Computed values

When Ir substituting for Zn in zinc oxide (charge +2, spin 1/2, about Cs symmetry, nucleus: O with 4 Zn at 1.94 to 1.98 Å, 3.93 Å from the atom with the most spin) is calculated with DD-PBE0 on HSE06 geometries (remark: sensitive to the k-mesh; rough, as it's sensitive to the k-mesh), the ¹⁷O hyperfine coupling (Axx + Ayy + Azz)/3 is -3.71 MHz and the axial component of the ¹⁷O hyperfine tensor, (A∥ − A_iso)/2 is -1.15 MHz.
When Ni substituting for Y in cubic yttrium oxide (charge 0, spin 1/2, on the Y site with 6 O at a mean 2.28 Å, about Ci symmetry, nucleus: O with 1 Ni at 2.00 Å and 3 Y at 2.32 to 2.37 Å, 2.0 Å from the atom with the most spin, mean of 2 alike) is calculated with r2SCAN on HSE06 geometries (remark: in a test radical the isotropic part was over 25% off the all-electron value), the ¹⁷O hyperfine coupling (Axx + Ayy + Azz)/3 is -2.35 MHz and the axial component of the ¹⁷O hyperfine tensor, (A∥ − A_iso)/2 is 5.86 MHz.
We ran DD-PBE0 on HSE06 geometries on H at an interstitial site in tetragonal zirconium silicate (I4₁/amd) (charge 0, spin 1/2, about C1 symmetry, nucleus: O with 1 Si at 1.61 Å and 2 Zr at 2.21 to 2.22 Å, 2.22 Å from the atom with the most spin) (remark: this charge is never the stable one) and found that its ¹⁷O hyperfine coupling (Axx + Ayy + Azz)/3 is 5.47 MHz, its axial component of the ¹⁷O hyperfine tensor, (A∥ − A_iso)/2 is -1.84 MHz and its atomic spin population (Voronoi partitioning) is 0.036 electrons.
When Cr substituting for Hf in HZO (Pc) (polar orthorhombic phase, Hf and Zr in alternate (001) planes, charge -1, spin 3/2, about C1 symmetry, nucleus: O with 1 Cr at 2.10 Å, 2 Zr at 2.13 to 2.30 Å and 1 Hf at 2.24 Å, 2.1 Å from the atom with the most spin) is calculated with DFT-HSE06, the ¹⁷O hyperfine coupling (Axx + Ayy + Azz)/3 is 2.51 MHz, the axial component of the ¹⁷O hyperfine tensor, (A∥ − A_iso)/2 is 0.94 MHz, the atomic spin population (Voronoi partitioning) is 0.006 electrons, the local s-channel spin population (PAW-sphere projection) is -0.001 electrons and the atomic p spin population ρp (PAW sphere) is -0.010 electrons.
When a defect pair of In substituting for Hf and Lu substituting for Hf in monoclinic hafnium oxide (charge -1, spin 1/2, about C1 symmetry, nucleus: O with 2 Hf at 2.00 to 2.09 Å and 1 Lu at 2.15 Å, 2.83 Å from the atom with the most spin) is calculated with DFT-HSE06 (remark: this charge is never the stable one), the ¹⁷O hyperfine coupling (Axx + Ayy + Azz)/3 is -4.57 MHz, the axial component of the ¹⁷O hyperfine tensor, (A∥ − A_iso)/2 is -4.03 MHz, the nuclear quadrupole coupling constant of ¹⁷O is 1.00 MHz, the quadrupolar asymmetry parameter ηQ is 0.18, the atomic spin population (Voronoi partitioning) is 0.021 electrons and the local s-channel spin population (PAW-sphere projection) is 0.001 electrons.
When Ga substituting for Ge in rutile germanium dioxide (P4₂/mnm) (charge 0, spin 1/2, about Cs symmetry, nucleus: O with 3 Ge at 1.89 to 1.90 Å, 2.64 Å from the atom with the most spin, mean of 2 alike) is calculated with DD-PBE0 on HSE06 geometries, the ¹⁷O hyperfine coupling (Axx + Ayy + Azz)/3 is -4.05 MHz, the axial component of the ¹⁷O hyperfine tensor, (A∥ − A_iso)/2 is -5.83 MHz, the nuclear quadrupole coupling constant of ¹⁷O is 7.62 MHz and the atomic spin population (Voronoi partitioning) is 0.029 electrons.
When Si on La's site next to a vacancy of O in hexagonal La2O3 (P-3m1) (charge 0, spin 1/2, on the O site with 4 La at a mean 2.39 Å, about Cs symmetry, nucleus: O with 1 Si at 1.71 Å and 3 La at 2.57 to 2.68 Å, 4.36 Å from the atom with the most spin, mean of 2 alike) is calculated with DFT-HSE06 (remark: this charge is never the stable one), the ¹⁷O hyperfine coupling (Axx + Ayy + Azz)/3 is -4.67 MHz, the axial component of the ¹⁷O hyperfine tensor, (A∥ − A_iso)/2 is -0.47 MHz, the nuclear quadrupole coupling constant of ¹⁷O is -2.97 MHz, the quadrupolar asymmetry parameter ηQ is 0.16, the atomic spin population (Voronoi partitioning) is 0.004 electrons and the atomic p spin population ρp (PAW sphere) is 0.002 electrons.
When Os on Ti's site in rutile TiO2 (P42/mnm) (charge +2, spin 1, about C2h symmetry, nucleus: O with 1 Os at 1.87 Å and 2 Ti at 2.09 to 2.10 Å, 1.87 Å from the atom with the most spin, mean of 2 alike) is calculated with r2SCAN on HSE06 geometries (remark: in a test radical the isotropic part was over 25% off the all-electron value), the ¹⁷O hyperfine coupling (Axx + Ayy + Azz)/3 is -4.72 MHz and the axial component of the ¹⁷O hyperfine tensor, (A∥ − A_iso)/2 is -7.64 MHz.
When La on Al's site next to Zn on Al's site in α-Al2O3 (R-3c) (charge 0, spin 1/2, about C1 symmetry, nucleus: O with 4 Al at 1.85 to 1.98 Å, 2.54 Å from the atom with the most spin) is calculated with r2SCAN on HSE06 geometries (remark: in a test radical the isotropic part was over 25% off the all-electron value), the ¹⁷O hyperfine coupling (Axx + Ayy + Azz)/3 is -6.66 MHz and the axial component of the ¹⁷O hyperfine tensor, (A∥ − A_iso)/2 is -7.14 MHz.
When S on O's site next to a vacancy of O in beta-Ga2O3 (C2/m) (charge +1, spin 1/2, on the O site with 3 Ga at a mean 1.91 Å and the O site with 3 Ga at a mean 1.91 Å, about C1 symmetry, nucleus: O with 3 Ga at 1.84 to 1.95 Å, 1.86 Å from the atom with the most spin) is calculated with PBEsol on HSE06 geometries (remark: this charge is never the stable one), the ¹⁷O hyperfine coupling (Axx + Ayy + Azz)/3 is -51.9 MHz, the axial component of the ¹⁷O hyperfine tensor, (A∥ − A_iso)/2 is -10.1 MHz, the nuclear quadrupole coupling constant of ¹⁷O is 6.60 MHz and the atomic spin population (Voronoi partitioning) is 0.067 electrons.
When Ga substituting for Zr in monoclinic zirconia (charge 0, spin 1/2, about C1 symmetry, nucleus: O with 1 Ga at 2.16 Å and 2 Zr at 2.28 to 2.29 Å, with the most spin) is calculated with PBEsol on HSE06 geometries (remark: a lower, rearranged state exists), the ¹⁷O hyperfine coupling (Axx + Ayy + Azz)/3 is -23.6 MHz, the axial component of the ¹⁷O hyperfine tensor, (A∥ − A_iso)/2 is -89.6 MHz, the nuclear quadrupole coupling constant of ¹⁷O is -8.84 MHz and the atomic spin population (Voronoi partitioning) is 0.624 electrons.
We ran PBEsol on HSE06 geometries on a defect pair of Zr substituting for Si and an O interstitial in alpha-quartz silica (P3₂21) (charge +1, spin 1/2, about C1 symmetry, nucleus: O with 1 O at 1.31 Å and 1 Zr at 2.32 Å, part of the defect and with the most spin) and found that its ¹⁷O hyperfine coupling (Axx + Ayy + Azz)/3 is -21.2 MHz, its axial component of the ¹⁷O hyperfine tensor, (A∥ − A_iso)/2 is -98.8 MHz, its nuclear quadrupole coupling constant of ¹⁷O is 15.6 MHz and its atomic spin population (Voronoi partitioning) is 0.589 electrons.
We ran PBEsol on HSE06 geometries on B on Si's site next to O on N's site in Si2N2O (Cmc21) (charge +1, spin 1/2, about C1 symmetry, nucleus: O with 2 Si at 1.65 Å, part of the defect, 2.98 Å from the atom with the most spin) and found that its ¹⁷O hyperfine coupling (Axx + Ayy + Azz)/3 is 0.28 MHz, its axial component of the ¹⁷O hyperfine tensor, (A∥ − A_iso)/2 is -0.34 MHz, its nuclear quadrupole coupling constant of ¹⁷O is -4.51 MHz and its atomic spin population (Voronoi partitioning) is 0.001 electrons.
We ran DFT-HSE06 on a defect pair of F substituting for O and N substituting for O in rutile tin dioxide (P4₂/mnm) (charge +1, spin 1/2, about C2v symmetry, nucleus: O with 3 Sn at 2.01 to 2.06 Å, 3.27 Å from the atom with the most spin, mean of 2 alike) and found that its ¹⁷O hyperfine coupling (Axx + Ayy + Azz)/3 is 1.44 MHz, its axial component of the ¹⁷O hyperfine tensor, (A∥ − A_iso)/2 is 0.20 MHz, its nuclear quadrupole coupling constant of ¹⁷O is 6.39 MHz, its quadrupolar asymmetry parameter ηQ is 0.16, its atomic spin population (Voronoi partitioning) is -0.003 electrons and its atomic p spin population ρp (PAW sphere) is -0.002 electrons.
When a defect pair of Al substituting for Mg and B substituting for Mg in magnesium oxide (charge +1, spin 1/2, about Cs symmetry, nucleus: O with 5 Mg at 1.96 to 2.05 Å, 2.76 Å from the atom with the most spin) is calculated with DFT-HSE06, the ¹⁷O hyperfine coupling (Axx + Ayy + Azz)/3 is -41.4 MHz, the axial component of the ¹⁷O hyperfine tensor, (A∥ − A_iso)/2 is -4.53 MHz, the nuclear quadrupole coupling constant of ¹⁷O is 1.60 MHz, the quadrupolar asymmetry parameter ηQ is 0.18, the atomic spin population (Voronoi partitioning) is 0.040 electrons and the local s-channel spin population (PAW-sphere projection) is 0.005 electrons.
When a defect pair of Li substituting for Zn and antisite Zn on the Ga sublattice in monoclinic IGZO (P2/m) (Ga and Zn ordered in rows, charge +1, spin 3/2, about C1 symmetry, nucleus: O with 1 Ga at 1.93 Å and 2 Zn at 2.06 to 2.08 Å, 5.87 Å from the atom with the most spin) is calculated with r2SCAN on HSE06 geometries (remark: in a test radical the isotropic part was over 25% off the all-electron value), the ¹⁷O hyperfine coupling (Axx + Ayy + Azz)/3 is -21.6 MHz and the axial component of the ¹⁷O hyperfine tensor, (A∥ − A_iso)/2 is -25.6 MHz.